When MnTi2SbO8 [Cmmm] (at T = 300 K) is calculated with r²SCAN+U, the frequency below which heat is carried (50%) is 110 cm-1 and the frequency below which heat is carried (90%) is 272 cm-1.